Simulation summary

Formula	Case	Theory	Result
monoclinic (P21/c) Hf0.5Zr0.5O2 with Ti on 6.25% of the cation sites	clamped to the polar phase's (001) plane at 0% biaxial strain, in its own lowest orientation, one quasi-random Hf15Zr15Ti2O64 cell	r2SCAN+rVV10	average Z*_Born(Ti) 5.12 e; average Z*_Born(Hf) 5.21 e; average Z*_Born(Zr) 5.28 e; average Z*_Born(O) -2.62 e
polar Pca2₁ phase of HfO2 with 6.25 cat.% Ti	(111) film at +3% biaxial strain, one quasi-random Hf30Ti2O64 cell	r2SCAN+rVV10	average Z*_Born(Ti) 5.25 e; average Z*_Born(Hf) 5.23 e; average Z*_Born(O) -2.62 e
m-phase ZrO2 (P21/c) with a titanium content of 6.25% of all cations	clamped to the polar phase's (111) plane at +3% biaxial strain, in its own lowest orientation, one quasi-random Zr30Ti2O64 cell	r2SCAN+rVV10	average Z*_Born(Ti) 5.21 e; average Z*_Born(Zr) 5.34 e; average Z*_Born(O) -2.67 e